| formula | symmetry | theory | remark | result |
|---|---|---|---|---|
| trigonal MoCuK$_2$F$_6$ | P-3m1 | r²SCANh | - | ΔE$_f$ -2.48 eV atom⁻¹ |
| monoclinic ReNiO$_4$ | P2$_1$/c | a test of r²SCAN+U's magnetic order (no splitting calculated) | - | mean altermagnetic spin-splitting energy calculated with the HSE06 hybrid functional 0.000 eV |
| orthorhombic Ni$_4$Pr$_6$O$_{13}$ | Amm2 | r²SCAN+U | 4f moments left out | magnetic moment 0.00 μB/atom |
| monoclinic GdLiO$_2$ | P2$_1$/c | DFT-HSE06 | - | calculated bandgap energy 5.44 eV |